First-principles data

* α-cristobalite SiO2(101) surface with 4.9 single silanol groups per nm², Hf atom (in a molecule with no bond to the surface; bonded to 2 Cl and 10 C) of intact adsorbed HfCp2Cl2, coverage 0.61 × 10¹⁴ cm⁻²: r²SCAN+rVV10 minimum bond distance r_min(Hf–Cl) 2.39 angstrom, Hf-Cl bond length (max) 2.44 angstrom, minimum bond distance r_min(Hf–C) 2.47 angstrom, Hf-C bond length (max) 2.54 angstrom, height h above the top non-H atom of the adsorbate-free slab 3.1 angstrom